PBE+D3 predicts that rutile-type silica (remark: doubtful: it includes the strain energy of another functional's geometry) has an E_f of -2.73 eV per atom. In experiments on SiO2 (P42/mnm), the formation enthalpy is -874.4 kJ/mol (stishovite, 298 K).
PBE predicts that In2GaAsSb2 [P3m1] (+1% uniaxial strain along [1-100]) has a strain-induced change in total energy of 0.439 meV/atom and a uniaxial normal stress (compression negative) of 0.528 GPa.